Simulation summary

MgIn$_{2}$S$_{4}$(100)/PrAlO$_{3}$(01$\bar{1}$2) by r2SCAN+rVV10 → shortest nearest-neighbor distance across the interface 1.95 Å
Mg(0001)/Nb(110) by r2SCAN+rVV10 → W$_{sep}$ 2.59 J m⁻², shortest nearest-neighbor distance across the interface 2.96 Å, work function of Mg minus that of Nb -0.785 eV
1L-MoSTe/1L-PbI$_{2}$ by r2SCAN+rVV10 with HSE06 band edges (remark: this method failed a lab check: barrier for holes) → valence band offset ΔE$_{v}$ (positive if lower in MoSTe) -2.04 eV
interface between Os(0001) and Ca-terminated CaTiO$_{3}$(010) by r2SCAN+rVV10 (remark: this method failed a lab check: a work of adhesion's change between two substrates) → W$_{sep}$ 1.07 J m⁻², W$_{ad}$ (capped at 2γ_metal) 1.07 J m⁻², contact angle (CA) 135 degrees